Calculated properties

An In atom (neighbours O at 2.10, 2.13, 2.23 and 2.33 Å; nearest metal Ga at 2.91 Å; 1.97 Å from the defect) with the most spin in its sphere at an O vacancy (charge +1; the missing O was bonded to 2 In and 1 Ga; nearest metals Ga at 1.9 Å, In at 2.0 Å, In at 2.5 Å, Ga at 3.3 Å and In at 3.7 Å) in low-density amorphous structure of InGaZnO4 at 4.75 grams per cubic centimetre was studied in DFT-r2SCAN (remark: a learned potential made the glass; this form is never the stable one in HSE06), where its net s spin on the atom (in its PAW sphere) equals 0.080 electrons, its net p spin on the atom (in its PAW sphere) equals 0.059 electrons and its net d spin on the atom (in its PAW sphere) equals 0.012 electrons.
Within transition-state theory on rev-vdW-DF2//r2SCAN+rVV10, the reaction O-H* + SnCl4 → O-SnCl3* + HCl on SiOCH, modeled as methylated amorphous SiO2 with 2.8 Si-CH3 and 1.4 OH per nm² (1.45 nm² surface unit cell, gas-phase pressure of 10 Pa) (remark: not checked against measurements; one patch of a glass that a learned potential made; the slab may have a lower form) is found to have a Arrhenius activation energy of desorption of the gaseous product (250 °C) of 0.21 eV and a log10 of the rate constant of desorption of the gaseous product in s⁻¹ (250 °C) of 12.4.